Relaxed structures from a DFT study of the reaction O-H* + O-AlMe(OiPr)* → (O)2Al(OiPr)* + CH4 (later ligand exchange; following O-H* + AlMe2(OiPr) → O-AlMe(OiPr)* + CH4; the grafted Al is bonded to one O and one OH of the surface) on Si(100)-(2×1), with one OH and one H on each dimer, and every OH on the same side of the row

They can include metastable forms, forms that only their symmetry keeps from distorting, and reference structures, such as a clean host or a free molecule. Many lattices were held, and may come from another functional. Learned potentials proposed many of the starting structures, and made any amorphous part.

A slab (1 Al, 4 C, 33 H, 5 O and 56 Si atoms), relaxed in r2SCAN+rVV10 with the first 32 atoms held:
99
Lattice="10.8715 0 0 0 10.8715 0 0 0 27.5" pbc="T T F"
H 0.806 0.806 6.005
H 6.239 0.804 6
H 1.912 1.912 6.005
H 7.35 1.914 6
H 3.524 3.524 6.005
H 8.957 3.522 6
H 4.63 4.63 6.005
H 10.068 4.632 6
H 0.804 6.239 6
H 6.242 6.242 6.005
H 7.348 7.348 6.005
H 1.914 7.35 6
H 3.522 8.957 6
H 8.959 8.959 6.005
H 4.632 10.068 6
H 10.066 10.066 6.005
Si 0 0 6.928
Si 5.436 0 6.928
Si 2.718 2.718 6.928
Si 8.154 2.718 6.928
Si 0 5.436 6.928
Si 5.436 5.436 6.928
Si 2.718 8.154 6.928
Si 8.154 8.154 6.928
Si 4.077 1.359 8.287
Si 9.513 1.359 8.287
Si 1.359 4.077 8.287
Si 6.795 4.077 8.287
Si 4.077 6.795 8.287
Si 9.513 6.795 8.287
Si 1.359 9.513 8.287
Si 6.795 9.513 8.287
Si 8.133 0.022 9.644
Si 5.47 2.696 9.639
Si 10.846 2.742 9.64
Si 8.166 5.412 9.644
Si 2.695 5.46 9.639
Si 0.019 8.145 9.645
Si 5.413 8.175 9.642
Si 2.737 10.841 9.64
Si 1.347 1.345 10.908
Si 4.091 4.083 10.903
Si 6.785 6.793 10.927
Si 9.515 9.527 10.935
Si 6.806 1.362 11.082
Si 9.501 4.071 11.074
Si 1.36 6.803 11.069
Si 4.074 9.505 11.078
Si 2.76 2.677 12.18
Si 8.175 8.13 12.232
Si 10.861 0.023 12.274
Si 5.42 5.44 12.26
Si 10.865 5.441 12.445
Si 8.167 2.709 12.5
Si 2.713 8.149 12.485
Si 5.447 10.861 12.46
Si 1.426 3.958 13.592
Si 4.013 1.402 13.708
Si 6.727 4.151 13.72
Si 9.453 6.851 13.74
Si 6.872 9.422 13.687
Si 1.287 9.586 13.722
Si 9.596 1.315 13.812
Si 4.126 6.729 13.778
Si 2.225 0.492 14.934
Si 4.94 3.197 14.914
Si 3.178 4.843 14.854
Si 7.646 5.935 14.945
Si 10.373 8.662 14.938
Si 8.631 10.344 14.946
Si 0.573 2.267 14.989
Si 5.947 7.661 14.959
H 2.624 0.095 16.316
H 5.275 2.866 16.331
H 7.99 5.554 16.345
H 10.745 8.321 16.343
O 0.396 2.895 16.47
O 2.513 5.027 16.45
O 5.492 8.11 16.49
O 8.02 10.623 16.475
H 6.058 8.765 16.915
H 8.59 0.216 17.096
H 3.161 5.238 17.142
H 10.301 6.07 17.119
H 3.172 2.181 17.542
Al 1.064 4.139 17.499
C 10.732 5.574 17.995
H 1.242 1.044 18.583
C 2.933 2.385 18.606
H 9.892 5.204 18.593
H 0.361 6.347 18.589
O 2.141 3.553 18.706
H 4.78 3.462 18.931
H 2.761 0.271 19.076
C 2.168 1.188 19.147
H 4.889 1.726 19.27
C 4.242 2.604 19.344
H 1.912 1.36 20.197
H 4.043 2.807 20.4

A slab (1 Al, 4 C, 33 H, 5 O and 56 Si atoms), relaxed in r2SCAN+rVV10 with the first 32 atoms held:
99
Lattice="10.8715 0 0 0 10.8715 0 0 0 27.5" pbc="T T F"
H 0.806 0.806 6.005
H 6.239 0.804 6
H 1.912 1.912 6.005
H 7.35 1.914 6
H 3.524 3.524 6.005
H 8.957 3.522 6
H 4.63 4.63 6.005
H 10.068 4.632 6
H 0.804 6.239 6
H 6.242 6.242 6.005
H 7.348 7.348 6.005
H 1.914 7.35 6
H 3.522 8.957 6
H 8.959 8.959 6.005
H 4.632 10.068 6
H 10.066 10.066 6.005
Si 0 0 6.928
Si 5.436 0 6.928
Si 2.718 2.718 6.928
Si 8.154 2.718 6.928
Si 0 5.436 6.928
Si 5.436 5.436 6.928
Si 2.718 8.154 6.928
Si 8.154 8.154 6.928
Si 4.077 1.359 8.287
Si 9.513 1.359 8.287
Si 1.359 4.077 8.287
Si 6.795 4.077 8.287
Si 4.077 6.795 8.287
Si 9.513 6.795 8.287
Si 1.359 9.513 8.287
Si 6.795 9.513 8.287
Si 8.133 0.022 9.644
Si 5.47 2.697 9.639
Si 10.846 2.742 9.64
Si 8.165 5.413 9.644
Si 2.694 5.46 9.639
Si 0.021 8.144 9.645
Si 5.413 8.175 9.643
Si 2.736 10.841 9.64
Si 1.347 1.346 10.908
Si 4.091 4.084 10.904
Si 6.784 6.793 10.928
Si 9.517 9.527 10.933
Si 6.806 1.362 11.081
Si 9.501 4.073 11.074
Si 1.36 6.803 11.07
Si 4.074 9.505 11.078
Si 2.76 2.678 12.181
Si 8.176 8.131 12.23
Si 10.861 0.024 12.272
Si 5.419 5.44 12.261
Si 10.864 5.443 12.446
Si 8.165 2.712 12.497
Si 2.714 8.149 12.488
Si 5.446 10.861 12.458
Si 1.426 3.961 13.591
Si 4.014 1.402 13.708
Si 6.727 4.151 13.721
Si 9.452 6.852 13.741
Si 6.871 9.423 13.684
Si 1.287 9.588 13.721
Si 9.594 1.317 13.807
Si 4.126 6.728 13.782
Si 2.223 0.494 14.934
Si 4.94 3.196 14.915
Si 3.18 4.84 14.855
Si 7.646 5.935 14.946
Si 10.37 8.666 14.936
Si 8.628 10.347 14.942
Si 0.57 2.267 14.984
Si 5.949 7.663 14.959
H 2.621 0.105 16.318
H 5.265 2.868 16.336
H 7.988 5.555 16.347
H 10.739 8.331 16.342
O 0.39 2.893 16.465
O 2.521 5.009 16.456
O 5.499 8.118 16.49
O 8.016 10.629 16.47
H 6.066 8.777 16.907
H 10.307 6.083 17.014
H 8.588 0.217 17.093
H 3.17 5.195 17.153
Al 1.045 4.153 17.483
H 3.15 2.153 17.662
C 10.721 5.615 17.912
H 9.869 5.275 18.512
H 0.35 6.404 18.484
H 1.104 1.095 18.564
C 2.835 2.378 18.701
O 2.082 3.576 18.727
H 2.552 0.278 19.182
C 1.988 1.215 19.197
H 4.682 3.402 19.168
H 4.711 1.664 19.523
C 4.087 2.563 19.541
H 1.658 1.411 20.221
H 3.809 2.778 20.577

A slab (1 Al, 4 C, 33 H, 5 O and 56 Si atoms), relaxed in r2SCAN+rVV10 with the first 32 atoms held:
99
Lattice="10.8715 0 0 0 10.8715 0 0 0 27.5" pbc="T T F"
H 0.806 0.806 6.005
H 6.239 0.804 6
H 1.912 1.912 6.005
H 7.35 1.914 6
H 3.524 3.524 6.005
H 8.957 3.522 6
H 4.63 4.63 6.005
H 10.068 4.632 6
H 0.804 6.239 6
H 6.242 6.242 6.005
H 7.348 7.348 6.005
H 1.914 7.35 6
H 3.522 8.957 6
H 8.959 8.959 6.005
H 4.632 10.068 6
H 10.066 10.066 6.005
Si 0 0 6.928
Si 5.436 0 6.928
Si 2.718 2.718 6.928
Si 8.154 2.718 6.928
Si 0 5.436 6.928
Si 5.436 5.436 6.928
Si 2.718 8.154 6.928
Si 8.154 8.154 6.928
Si 4.077 1.359 8.287
Si 9.513 1.359 8.287
Si 1.359 4.077 8.287
Si 6.795 4.077 8.287
Si 4.077 6.795 8.287
Si 9.513 6.795 8.287
Si 1.359 9.513 8.287
Si 6.795 9.513 8.287
Si 8.133 0.024 9.643
Si 5.469 2.701 9.639
Si 10.846 2.74 9.64
Si 8.162 5.412 9.645
Si 2.695 5.462 9.64
Si 0.024 8.144 9.645
Si 5.412 8.174 9.643
Si 2.736 10.837 9.64
Si 1.346 1.341 10.907
Si 4.093 4.09 10.908
Si 6.776 6.786 10.932
Si 9.52 9.529 10.931
Si 6.805 1.366 11.078
Si 9.501 4.072 11.072
Si 1.364 6.808 11.074
Si 4.071 9.5 11.082
Si 2.76 2.675 12.169
Si 8.179 8.128 12.216
Si 10.86 0.024 12.281
Si 5.406 5.449 12.284
Si 0 5.437 12.438
Si 8.161 2.716 12.498
Si 2.723 8.143 12.505
Si 5.444 10.865 12.451
Si 1.46 3.981 13.576
Si 4.021 1.414 13.701
Si 6.72 4.148 13.728
Si 9.452 6.846 13.725
Si 6.875 9.422 13.661
Si 1.289 9.586 13.732
Si 9.585 1.321 13.815
Si 4.116 6.72 13.829
Si 2.222 0.513 14.922
Si 0.572 2.29 14.947
Si 4.929 3.207 14.92
Si 7.639 5.946 14.933
Si 10.364 8.655 14.93
Si 8.621 10.339 14.938
Si 3.156 4.852 14.956
Si 5.953 7.688 14.964
H 2.604 0.162 16.326
H 5.277 2.823 16.325
H 7.995 5.572 16.336
H 10.719 8.29 16.338
O 0.423 2.914 16.465
O 2.532 4.961 16.473
O 5.587 8.209 16.496
O 7.99 10.599 16.467
H 6.141 8.932 16.817
H 8.534 0.225 17.086
Al 1.502 3.912 17.361
H 0.591 5.818 17.431
H 9.771 5.299 17.63
H 3.337 1.91 18.239
C 10.701 5.496 18.158
H 1.087 0.886 18.522
H 0.092 4.641 18.799
H 10.6 6.345 18.834
O 1.997 3.363 18.886
C 2.726 2.159 19.126
C 1.758 1.014 19.376
H 2.299 0.076 19.532
H 4.343 3.213 20.085
H 1.155 1.223 20.265
C 3.663 2.386 20.297
H 4.253 1.489 20.502
H 3.084 2.636 21.191

A slab (1 Al, 4 C, 33 H, 5 O and 56 Si atoms), relaxed in r2SCAN+rVV10 with the first 32 atoms held:
99
Lattice="10.8715 0 0 0 10.8715 0 0 0 27.5" pbc="T T F"
H 0.806 0.806 6.005
H 6.239 0.804 6
H 1.912 1.912 6.005
H 7.35 1.914 6
H 3.524 3.524 6.005
H 8.957 3.522 6
H 4.63 4.63 6.005
H 10.068 4.632 6
H 0.804 6.239 6
H 6.242 6.242 6.005
H 7.348 7.348 6.005
H 1.914 7.35 6
H 3.522 8.957 6
H 8.959 8.959 6.005
H 4.632 10.068 6
H 10.066 10.066 6.005
Si 0 0 6.928
Si 5.436 0 6.928
Si 2.718 2.718 6.928
Si 8.154 2.718 6.928
Si 0 5.436 6.928
Si 5.436 5.436 6.928
Si 2.718 8.154 6.928
Si 8.154 8.154 6.928
Si 4.077 1.359 8.287
Si 9.513 1.359 8.287
Si 1.359 4.077 8.287
Si 6.795 4.077 8.287
Si 4.077 6.795 8.287
Si 9.513 6.795 8.287
Si 1.359 9.513 8.287
Si 6.795 9.513 8.287
Si 8.134 0.023 9.642
Si 5.469 2.701 9.639
Si 10.846 2.741 9.639
Si 8.162 5.413 9.645
Si 2.696 5.461 9.64
Si 0.025 8.143 9.644
Si 5.413 8.173 9.643
Si 2.737 10.836 9.639
Si 1.348 1.343 10.905
Si 4.094 4.09 10.908
Si 6.775 6.785 10.934
Si 9.521 9.527 10.928
Si 6.806 1.365 11.077
Si 9.501 4.073 11.072
Si 1.365 6.805 11.073
Si 4.072 9.499 11.08
Si 2.76 2.676 12.17
Si 8.18 8.126 12.216
Si 10.862 0.023 12.274
Si 5.406 5.448 12.286
Si 0.001 5.435 12.44
Si 5.446 10.864 12.448
Si 8.162 2.716 12.496
Si 2.726 8.137 12.501
Si 1.459 3.977 13.581
Si 4.025 1.414 13.698
Si 6.72 4.146 13.728
Si 9.455 6.847 13.727
Si 6.874 9.42 13.658
Si 1.295 9.584 13.718
Si 9.586 1.318 13.808
Si 4.114 6.716 13.833
Si 2.231 0.503 14.913
Si 0.58 2.269 14.94
Si 4.93 3.205 14.924
Si 7.64 5.943 14.932
Si 10.371 8.664 14.92
Si 8.623 10.337 14.927
Si 3.154 4.849 14.966
Si 5.954 7.685 14.962
H 2.605 0.159 16.32
H 5.281 2.813 16.325
H 7.998 5.567 16.334
H 10.737 8.327 16.33
O 0.438 2.865 16.471
O 2.524 4.962 16.481
O 5.596 8.208 16.495
O 8 10.591 16.462
H 10.706 5.655 16.681
H 6.152 8.934 16.806
H 8.553 0.207 17.079
Al 1.455 3.942 17.342
C 10.579 5.695 17.768
H 9.869 6.498 17.963
H 10.145 4.771 18.157
H 0.637 5.964 18.282
H 10.331 2.278 18.987
O 1.806 3.594 18.952
H 1.816 1.567 19.313
C 1.46 2.497 19.785
C 10.823 2.404 19.957
H 10.441 3.315 20.429
H 10.553 1.554 20.589
H 3.246 2.748 20.963
C 2.168 2.671 21.115
H 1.823 3.588 21.602
H 1.967 1.825 21.778

A slab (1 Al, 4 C, 33 H, 5 O and 56 Si atoms), relaxed in r2SCAN+rVV10 with the first 32 atoms held:
99
Lattice="10.8715 0 0 0 10.8715 0 0 0 27.5" pbc="T T F"
H 0.806 0.806 6.005
H 6.239 0.804 6
H 1.912 1.912 6.005
H 7.35 1.914 6
H 3.524 3.524 6.005
H 8.957 3.522 6
H 4.63 4.63 6.005
H 10.068 4.632 6
H 0.804 6.239 6
H 6.242 6.242 6.005
H 7.348 7.348 6.005
H 1.914 7.35 6
H 3.522 8.957 6
H 8.959 8.959 6.005
H 4.632 10.068 6
H 10.066 10.066 6.005
Si 0 0 6.928
Si 5.436 0 6.928
Si 2.718 2.718 6.928
Si 8.154 2.718 6.928
Si 0 5.436 6.928
Si 5.436 5.436 6.928
Si 2.718 8.154 6.928
Si 8.154 8.154 6.928
Si 4.077 1.359 8.287
Si 9.513 1.359 8.287
Si 1.359 4.077 8.287
Si 6.795 4.077 8.287
Si 4.077 6.795 8.287
Si 9.513 6.795 8.287
Si 1.359 9.513 8.287
Si 6.795 9.513 8.287
Si 8.133 0.024 9.643
Si 5.47 2.7 9.639
Si 10.846 2.74 9.641
Si 8.162 5.413 9.644
Si 2.696 5.461 9.64
Si 0.025 8.144 9.644
Si 5.412 8.174 9.644
Si 2.737 10.836 9.639
Si 1.347 1.34 10.906
Si 4.095 4.09 10.907
Si 6.776 6.786 10.932
Si 9.521 9.529 10.928
Si 6.804 1.365 11.08
Si 9.498 4.071 11.072
Si 1.366 6.808 11.073
Si 4.072 9.503 11.083
Si 2.765 2.67 12.166
Si 8.178 8.13 12.213
Si 10.862 0.022 12.279
Si 5.408 5.447 12.284
Si 10.869 5.438 12.433
Si 8.158 2.715 12.501
Si 2.724 8.145 12.504
Si 5.445 10.866 12.457
Si 1.459 3.977 13.565
Si 4.021 1.417 13.708
Si 6.718 4.148 13.735
Si 9.453 6.85 13.718
Si 6.876 9.421 13.664
Si 1.291 9.586 13.732
Si 9.584 1.315 13.81
Si 4.118 6.72 13.823
Si 2.224 0.511 14.928
Si 0.574 2.281 14.934
Si 4.922 3.214 14.934
Si 3.146 4.86 14.95
Si 7.65 5.944 14.935
Si 10.372 8.648 14.933
Si 8.627 10.331 14.938
Si 5.955 7.682 14.964
H 2.601 0.166 16.333
H 5.273 2.829 16.336
H 8.034 5.569 16.33
H 10.733 8.274 16.336
O 0.399 2.924 16.45
O 2.483 5.016 16.453
O 5.571 8.198 16.492
O 7.995 10.594 16.465
H 6.153 8.888 16.838
H 8.61 0.024 17.142
Al 1.191 4.224 17.224
H 8.071 7.668 17.959
H 9.238 3.631 18.169
H 9.026 5.332 18.637
O 0.763 4.709 18.764
H 9.401 8.513 18.786
C 8.352 8.225 18.853
H 7.727 9.114 18.935
C 9.257 4.33 19.011
H 8.471 4.039 19.714
C 10.617 4.333 19.687
H 8.201 7.6 19.733
H 10.841 3.318 20.049
H 10.46 6.312 20.512
C 10.669 5.296 20.858
H 0.789 5.287 21.315
H 9.93 5.025 21.617

A slab (1 Al, 4 C, 33 H, 5 O and 56 Si atoms), relaxed in r2SCAN+rVV10 with the first 32 atoms held:
99
Lattice="10.8715 0 0 0 10.8715 0 0 0 27.5" pbc="T T F"
H 0.806 0.806 6.005
H 6.239 0.804 6
H 1.912 1.912 6.005
H 7.35 1.914 6
H 3.524 3.524 6.005
H 8.957 3.522 6
H 4.63 4.63 6.005
H 10.068 4.632 6
H 0.804 6.239 6
H 6.242 6.242 6.005
H 7.348 7.348 6.005
H 1.914 7.35 6
H 3.522 8.957 6
H 8.959 8.959 6.005
H 4.632 10.068 6
H 10.066 10.066 6.005
Si 0 0 6.928
Si 5.436 0 6.928
Si 2.718 2.718 6.928
Si 8.154 2.718 6.928
Si 0 5.436 6.928
Si 5.436 5.436 6.928
Si 2.718 8.154 6.928
Si 8.154 8.154 6.928
Si 4.077 1.359 8.287
Si 9.513 1.359 8.287
Si 1.359 4.077 8.287
Si 6.795 4.077 8.287
Si 4.077 6.795 8.287
Si 9.513 6.795 8.287
Si 1.359 9.513 8.287
Si 6.795 9.513 8.287
Si 8.133 0.024 9.644
Si 5.47 2.7 9.638
Si 10.845 2.74 9.64
Si 8.161 5.414 9.644
Si 2.696 5.461 9.64
Si 0.024 8.144 9.644
Si 5.412 8.174 9.645
Si 2.738 10.836 9.638
Si 1.349 1.34 10.904
Si 4.096 4.09 10.907
Si 6.776 6.787 10.934
Si 9.519 9.527 10.929
Si 6.804 1.365 11.08
Si 9.497 4.073 11.071
Si 1.366 6.808 11.072
Si 4.073 9.503 11.083
Si 2.766 2.671 12.165
Si 8.176 8.131 12.219
Si 10.865 0.019 12.273
Si 5.409 5.446 12.285
Si 10.867 5.439 12.433
Si 8.156 2.719 12.499
Si 2.724 8.144 12.502
Si 5.446 10.864 12.459
Si 1.459 3.978 13.563
Si 4.023 1.418 13.707
Si 6.718 4.149 13.74
Si 9.452 6.85 13.722
Si 6.874 9.42 13.673
Si 1.291 9.585 13.73
Si 9.586 1.317 13.798
Si 4.116 6.719 13.822
Si 2.226 0.51 14.922
Si 0.576 2.276 14.925
Si 4.919 3.215 14.937
Si 3.142 4.861 14.95
Si 7.651 5.944 14.943
Si 10.369 8.654 14.933
Si 8.627 10.344 14.934
Si 5.95 7.677 14.969
H 2.605 0.166 16.327
H 5.271 2.828 16.338
H 8.039 5.57 16.338
H 10.732 8.28 16.336
O 0.399 2.911 16.444
O 2.472 5.018 16.451
O 5.543 8.18 16.495
O 8.001 10.642 16.456
H 6.131 8.846 16.873
H 8.581 0.21 17.086
Al 1.191 4.209 17.222
H 8.401 8.213 17.69
H 9.239 3.551 18.151
H 8.999 5.208 18.738
C 8.18 8.009 18.737
O 0.753 4.662 18.771
H 7.453 7.199 18.805
C 9.263 4.19 19.038
H 9.1 7.724 19.247
H 7.768 8.905 19.203
H 8.501 3.832 19.737
C 10.639 4.179 19.682
H 0.026 3.144 19.953
H 10.444 6.073 20.68
C 10.696 5.038 20.929
H 0.829 5.024 21.356
H 9.989 4.679 21.682

A slab (1 Al, 3 C, 29 H, 5 O and 56 Si atoms), relaxed in r2SCAN+rVV10 with the first 32 atoms held:
94
Lattice="10.8715 0 0 0 10.8715 0 0 0 27.5" pbc="T T F"
H 0.806 0.806 6.005
H 6.239 0.804 6
H 1.912 1.912 6.005
H 7.35 1.914 6
H 3.524 3.524 6.005
H 8.957 3.522 6
H 4.63 4.63 6.005
H 10.068 4.632 6
H 0.804 6.239 6
H 6.242 6.242 6.005
H 7.348 7.348 6.005
H 1.914 7.35 6
H 3.522 8.957 6
H 8.959 8.959 6.005
H 4.632 10.068 6
H 10.066 10.066 6.005
Si 0 0 6.928
Si 5.436 0 6.928
Si 2.718 2.718 6.928
Si 8.154 2.718 6.928
Si 0 5.436 6.928
Si 5.436 5.436 6.928
Si 2.718 8.154 6.928
Si 8.154 8.154 6.928
Si 4.077 1.359 8.287
Si 9.513 1.359 8.287
Si 1.359 4.077 8.287
Si 6.795 4.077 8.287
Si 4.077 6.795 8.287
Si 9.513 6.795 8.287
Si 1.359 9.513 8.287
Si 6.795 9.513 8.287
Si 8.133 0.024 9.644
Si 5.47 2.7 9.639
Si 10.845 2.74 9.64
Si 8.162 5.412 9.644
Si 2.697 5.461 9.641
Si 0.024 8.144 9.644
Si 5.412 8.175 9.644
Si 2.738 10.836 9.638
Si 1.346 1.339 10.902
Si 4.098 4.09 10.907
Si 6.776 6.785 10.931
Si 9.52 9.527 10.929
Si 6.804 1.365 11.082
Si 9.496 4.07 11.071
Si 1.367 6.809 11.072
Si 4.073 9.503 11.082
Si 2.767 2.666 12.161
Si 8.176 8.128 12.215
Si 10.862 0.022 12.276
Si 5.411 5.447 12.286
Si 10.869 5.437 12.43
Si 8.155 2.717 12.503
Si 2.726 8.146 12.503
Si 5.444 10.865 12.459
Si 1.459 3.972 13.555
Si 4.019 1.418 13.709
Si 6.717 4.149 13.742
Si 9.453 6.846 13.719
Si 6.874 9.417 13.667
Si 1.294 9.59 13.729
Si 9.583 1.315 13.806
Si 4.119 6.721 13.822
Si 2.222 0.514 14.931
Si 0.57 2.282 14.933
Si 4.915 3.216 14.937
Si 3.138 4.863 14.941
Si 7.654 5.941 14.946
Si 10.37 8.654 14.92
Si 8.626 10.333 14.936
Si 5.957 7.676 14.968
H 2.601 0.165 16.335
H 5.262 2.827 16.338
H 8.044 5.573 16.342
H 10.73 8.292 16.326
O 0.375 2.938 16.437
O 2.446 5.037 16.432
O 5.574 8.191 16.498
O 8.006 10.588 16.469
H 6.149 8.886 16.841
H 8.568 0.184 17.095
Al 1.065 4.33 17.138
H 1.433 7.346 17.975
H 9.755 7.113 18.191
O 0.351 4.902 18.531
C 1.528 6.978 19.002
H 2.484 6.453 19.086
C 9.897 6.764 19.219
C 0.367 6.064 19.349
H 9.083 6.08 19.465
H 1.552 7.842 19.672
H 9.843 7.629 19.886
H 0.486 5.711 20.383

A slab (1 Al, 3 C, 29 H, 5 O and 56 Si atoms), relaxed in r2SCAN+rVV10 with the first 32 atoms held:
94
Lattice="10.8715 0 0 0 10.8715 0 0 0 27.5" pbc="T T F"
H 0.806 0.806 6.005
H 6.239 0.804 6
H 1.912 1.912 6.005
H 7.35 1.914 6
H 3.524 3.524 6.005
H 8.957 3.522 6
H 4.63 4.63 6.005
H 10.068 4.632 6
H 0.804 6.239 6
H 6.242 6.242 6.005
H 7.348 7.348 6.005
H 1.914 7.35 6
H 3.522 8.957 6
H 8.959 8.959 6.005
H 4.632 10.068 6
H 10.066 10.066 6.005
Si 0 0 6.928
Si 5.436 0 6.928
Si 2.718 2.718 6.928
Si 8.154 2.718 6.928
Si 0 5.436 6.928
Si 5.436 5.436 6.928
Si 2.718 8.154 6.928
Si 8.154 8.154 6.928
Si 4.077 1.359 8.287
Si 9.513 1.359 8.287
Si 1.359 4.077 8.287
Si 6.795 4.077 8.287
Si 4.077 6.795 8.287
Si 9.513 6.795 8.287
Si 1.359 9.513 8.287
Si 6.795 9.513 8.287
Si 8.133 0.023 9.645
Si 5.47 2.699 9.638
Si 10.845 2.741 9.641
Si 8.162 5.413 9.644
Si 2.696 5.461 9.641
Si 0.024 8.144 9.643
Si 5.413 8.175 9.645
Si 2.739 10.835 9.638
Si 1.347 1.338 10.901
Si 4.098 4.09 10.907
Si 6.778 6.786 10.933
Si 9.519 9.526 10.93
Si 6.802 1.364 11.082
Si 9.495 4.07 11.073
Si 1.366 6.81 11.073
Si 4.075 9.505 11.083
Si 2.77 2.664 12.16
Si 8.18 8.126 12.22
Si 10.863 0.02 12.274
Si 5.412 5.447 12.284
Si 10.868 5.437 12.431
Si 8.152 2.717 12.503
Si 2.725 8.149 12.502
Si 5.445 10.866 12.464
Si 1.461 3.971 13.551
Si 4.019 1.42 13.715
Si 6.713 4.149 13.744
Si 9.455 6.843 13.727
Si 6.878 9.417 13.671
Si 1.293 9.592 13.731
Si 9.582 1.313 13.801
Si 4.122 6.725 13.816
Si 2.218 0.518 14.935
Si 0.563 2.285 14.93
Si 4.909 3.223 14.944
Si 3.135 4.875 14.938
Si 7.653 5.938 14.949
Si 10.376 8.651 14.927
Si 8.632 10.333 14.94
Si 5.959 7.676 14.969
H 2.596 0.166 16.338
H 5.258 2.834 16.344
H 8.04 5.565 16.344
H 10.742 8.29 16.332
O 0.346 2.959 16.425
O 2.422 5.077 16.415
O 5.573 8.188 16.499
O 8.018 10.598 16.474
H 6.147 8.884 16.842
Al 0.971 4.425 17.03
H 8.577 0.209 17.092
H 9.307 7.214 18.108
O 0.122 5.198 18.247
H 0.919 7.111 18.244
C 0.303 6.462 18.887
C 9.809 7.098 19.071
H 9.9 8.083 19.537
H 9.186 6.465 19.709
H 2.011 5.811 20.04
C 1.024 6.253 20.205
H 1.16 7.205 20.725
H 0.444 5.584 20.847

A slab (1 Al, 3 C, 29 H, 5 O and 56 Si atoms), relaxed in r2SCAN+rVV10 with the first 32 atoms held:
94
Lattice="10.8715 0 0 0 10.8715 0 0 0 27.5" pbc="T T F"
H 0.806 0.806 6.005
H 6.239 0.804 6
H 1.912 1.912 6.005
H 7.35 1.914 6
H 3.524 3.524 6.005
H 8.957 3.522 6
H 4.63 4.63 6.005
H 10.068 4.632 6
H 0.804 6.239 6
H 6.242 6.242 6.005
H 7.348 7.348 6.005
H 1.914 7.35 6
H 3.522 8.957 6
H 8.959 8.959 6.005
H 4.632 10.068 6
H 10.066 10.066 6.005
Si 0 0 6.928
Si 5.436 0 6.928
Si 2.718 2.718 6.928
Si 8.154 2.718 6.928
Si 0 5.436 6.928
Si 5.436 5.436 6.928
Si 2.718 8.154 6.928
Si 8.154 8.154 6.928
Si 4.077 1.359 8.287
Si 9.513 1.359 8.287
Si 1.359 4.077 8.287
Si 6.795 4.077 8.287
Si 4.077 6.795 8.287
Si 9.513 6.795 8.287
Si 1.359 9.513 8.287
Si 6.795 9.513 8.287
Si 8.133 0.024 9.644
Si 5.471 2.699 9.638
Si 10.845 2.74 9.641
Si 8.161 5.413 9.644
Si 2.696 5.462 9.641
Si 0.025 8.144 9.643
Si 5.412 8.174 9.645
Si 2.738 10.835 9.638
Si 1.347 1.336 10.903
Si 4.099 4.091 10.905
Si 6.777 6.786 10.933
Si 9.52 9.527 10.928
Si 6.802 1.364 11.081
Si 9.495 4.07 11.072
Si 1.367 6.811 11.073
Si 4.073 9.504 11.084
Si 2.772 2.664 12.158
Si 8.179 8.128 12.216
Si 10.864 0.017 12.277
Si 5.411 5.447 12.286
Si 10.869 5.438 12.429
Si 8.153 2.716 12.501
Si 2.724 8.148 12.506
Si 5.444 10.866 12.462
Si 1.464 3.972 13.547
Si 4.019 1.419 13.714
Si 6.714 4.146 13.743
Si 9.457 6.848 13.72
Si 6.877 9.419 13.667
Si 1.291 9.588 13.739
Si 9.582 1.311 13.8
Si 4.119 6.722 13.822
Si 2.219 0.518 14.935
Si 0.565 2.285 14.921
Si 4.912 3.219 14.944
Si 3.135 4.868 14.945
Si 7.653 5.943 14.937
Si 10.371 8.648 14.938
Si 8.629 10.332 14.938
Si 5.958 7.678 14.966
H 2.597 0.174 16.34
H 5.265 2.829 16.343
H 8.039 5.58 16.336
H 10.722 8.274 16.343
O 0.345 2.966 16.413
O 2.427 5.057 16.423
O 5.588 8.191 16.499
O 8.004 10.6 16.468
H 6.155 8.899 16.83
Al 0.958 4.439 17.025
H 8.578 0.172 17.1
H 8.917 3.686 17.792
O 0.167 5.307 18.207
H 9.17 6.068 18.467
C 9.113 3.957 18.833
C 9.814 5.302 18.926
H 9.737 3.176 19.282
H 8.159 3.984 19.366
C 10.101 5.699 20.361
H 10.622 6.658 20.393
H 10.735 4.947 20.842
H 9.173 5.785 20.932
